1. InRbS₂ [I4̄2d], (110)-oriented surface, 10.4-Å-thick slab: HSE06@PBE IP 5.89 eV
2. SnGe [P6₃/mmc]: DFT-PBEsol mean density of states in a window of roughly ±0.2 eV centred on EF 0.506 states/eV per atom, average Fermi velocity 11.05 10⁵ m/s
3. ZnCdSSe [P3m1], V(Cd) (q = 0) (site 1 of 3), 36-atom supercell, referenced to the pure elements: DFT (LDA) (remark: doubtful: it includes the strain energy of another functional's geometry) energy of formation 3.29 eV
4. Cu4OS [P-43m], (110) surface, 9.6 Å film: DFT (LDA) (remark: doubtful: it includes the strain energy of another functional's geometry) surface formation energy 0.54 J/m^2
5. TiHfN₂ [P6̄m2], (112̄0)-oriented surface, 9.1-Å-thick slab: DFT-PBEsol mean nearest-neighbor separation 2.079 Å, height difference between the highest and lowest nuclei in the film 7.606 Å, shortest interatomic distance 1.954 Å
6. FeGa [Pm-3m], (110) surface, 10.2 Å film: PET-OMat-S (machine-learned potential) surface formation energy 1.00 J/m^2
7. RuW [P6̄m2], Ru(W) (q = 0), in the ruthenium-rich limit, using a cell of 36 atoms: DFT-r2SCAN energy of formation -0.48 eV
8. BP [P-6m2], sheet, 2 layers: LAK (remark: doubtful) conduction band minimum below the vacuum level 4.40 eV
9. Te₈Se [C2], (100)-oriented surface, 3.7-Å-thick slab: DFT-PBE computed Eg^dir 1.274 eV
10. Rh [Fm-3m], (311) surface, 8.0 Å film: DFT-PBE (remark: doubtful: it includes the strain energy of another functional's geometry) surface formation energy 2.61 J/m^2
11. bcc K, (110)-oriented surface, 11.2-Å-thick slab: DFT-PBE surface formation energy 0.11 J/m^2; vs measured: K (Im-3m): mean surface energy = 0.12 J/m²
12. TaCrO₄ [Pmn2₁], (100)-oriented surface, 4.5-Å-thick slab: DFT-PBEsol magnetic moment per atom 0.50 μB/atom
13. MoSiC2 [P3m1], As substituting for C (next to 4 Mo), 1 in 16: DFT-PBEsol mean density of states in a window of roughly ±0.4 eV centred on EF 0.388 states/eV per atom
14. NbWMo2S8 [Pmm2], Sb substituting for Mo (site 1 of 2), 1 in 4: rev-vdW-DF2 lattice parameter along the a axis 3.284 Å, cell length b 12.25 Å, lattice parameter c 5.651 Å, average distance from the impurity site to the 6 nearest atoms 2.589 Å, relative change in mean atomic volume 4.425 %
15. PtSeTe [P3m1]: rVV10 mean density of states in a window of roughly ±0.4 eV centred on EF 0.329 states/eV per atom
16. NiPtGe₂ [Pmn2₁], (100)-oriented surface, 7.2-Å-thick slab: DFT-PBEsol surface formation energy 1.52 J/m^2
17. Sn₄RuMg [I4/mcm], Cd(Mg), 1 of 4 replaced: BLYP (remark: doubtful: it includes the strain energy of another functional's geometry) ΔE_sub 0.81 eV
18. Al₂BP₃ [I4̄m2]: PET-OMAD-S (machine-learned potential) formation energy per atom -0.32 eV per atom
19. Mo₄V [Fmmm], (010)-oriented surface, 4.4-Å-thick slab: DFT-PBE vacuum work function 4.45 eV
20. Si₄Ge₃C [P4̄3m]: GFN1-xTB (tight binding) longitudinal sound velocity vl (polycrystalline) 6.661 km s⁻¹, transverse acoustic velocity vT in polycrystalline form 3.578 km s⁻¹, Debye temperature from elastic constants 442.1 K
21. Zr2Ge2PCl [P4mm], N substituting for P, 1 in 4: DFT-PBE lattice parameter along the a axis 3.633 Å, lattice parameter c 8.217 Å, average distance from the impurity site to the 5 nearest atoms 2.577 Å, relative change in mean atomic volume -1.893 %
22. CrTiC₂ [R3̄m]: DFT-PBEsol wavenumber of the lowest-lying optical phonon at the Brillouin zone centre (negative if imaginary) 178.9 cm-1
23. Ta₂HfMgO₈ [C2], V(O) (q = 0) (site 2 of 4), 24-atom supercell, referenced to the pure elements: PW91 (remark: doubtful: it includes the strain energy of another functional's geometry) energy of formation 6.06 eV
24. GaSr₃N₃ [P6₃/m], (0001)-oriented surface, 13.4-Å-thick slab: DFT-PBE IP 3.39 eV